Simulation summary

* (0001) surface of β-Si3N4 with NH2 and NH coverages of 6.0 and 6.0 nm⁻², surface N atom (bonded to 2 Si, and to In of the adsorbate; 1.5 Å below the adsorbate-free surface's top heavy atom) beside the adsorbed product of the step N-InMe2* + NH3 → N-InMe(NH2)* + CH4 (earlier: InMe3 binds at N-H and loses Me as CH4), adsorbate coverage of 0.67 per nm²: r²SCAN ΔSCF on r²SCAN+rVV10 geometries (remark: its lab check passed, but had no case like this; the product may have lower forms) nitrogen 1s ionisation energy referred to the adsorbate-free surface's vacuum level after calibration against a single measured line 399.81 eV, N 1s CLS relative to the substrate component -0.61 eV, initial-state component of the N 1s binding energy shift with respect to the substrate line -0.43 eV, final-state component of the N 1s CLS (referenced to the substrate line) -0.18 eV